Simulation summary

ordered Sn₀.₇₅Si₀.₂₅C (space group #215), neutral Si_Sn, relative to the pure elements, supercell of 32 atoms by MACE-MPA-0 (machine-learned potential) → formation energy -1.38 eV
InAlPSb (space group #160), neutral V_Sb, relative to the pure elements, supercell of 28 atoms by PET-OMAD-S (machine-learned potential) → formation energy 0.21 eV
WGeSi (space group I4mm), neutral W vacancy, under -1% of biaxial strain in the (001) plane, 27-atom cell, from the pure elements by DFT (PBE) → formation energy 2.04 eV
MgYAg (space group #157), neutral V_Mg, relative to the pure elements, supercell of 27 atoms by DFT (PBEsol) → formation energy 1.59 eV
WMoTe4 (space group P21/m), neutral Te vacancy (site 4 of 4), 24-atom cell, from the pure elements by PBE+D3(BJ) → formation energy 2.34 eV
triiron aluminide (space group #225), neutral Al_Fe (next to 4 Al and 4 Fe), 32-atom cell, Fe-rich growth conditions by MACE-MPA-0 (machine-learned potential) → formation energy 0.78 eV
TaWMo (space group #107), neutral Mo_Ta, relative to the pure elements, supercell of 27 atoms by DFT (PBEsol) → formation energy 0.40 eV
TaCu (space group R-3m), neutral H interstitial, 32-atom cell, Cu-rich by PW91 (remark: doubtful: it includes the strain energy of another functional's geometry) → formation energy -0.27 eV
spinel magnesium orthosilicate, neutral Hᵢ, relative to the pure elements, supercell of 28 atoms by DFT (LDA) (remark: doubtful: it includes the strain energy of another functional's geometry) → formation energy 3.75 eV
ordered Al₀.₂₅Ga₀.₇₅Sb (space group #215), neutral Liᵢ, relative to the pure elements, supercell of 32 atoms by DFT (PBE) (remark: doubtful) → formation energy -0.05 eV
Cd₃SeTe₂ (space group #5), neutral Se_Te, relative to the pure elements, supercell of 24 atoms by DFT (PBE) (remark: doubtful: it includes the strain energy of another functional's geometry) → formation energy -0.51 eV
HfWN₂ (space group #187), neutral Bᵢ, relative to the pure elements, supercell of 32 atoms by AM05 (remark: doubtful: it includes the strain energy of another functional's geometry) → formation energy 0.91 eV